Bi1 In2 Sr1(100) (space group Pmmn), 9.7 Å film / r2SCAN+SOC / surface energy 0.43 J m⁻²
La6 Ru1 Sn2 (space group P-62m) / vdW-DF2 (remark: doubtful: it includes the strain energy of another functional's geometry) / formation energy -0.44 eV per atom
Cd2 Pd3 Pt1 (space group P4/mmm) / PET-OMat-S (machine-learned potential) / cell volume per atom 16.8 Å³ per atom
Ge3 Ir1 Mn2 Sc3 (space group Amm2) / BLYP (remark: doubtful: it includes the strain energy of another functional's geometry) / formation energy -0.62 eV per atom